Calculated properties

- Cs4SCl2 [Cmmm]: r2SCAN optical dielectric constant calculated with r2SCAN 2.67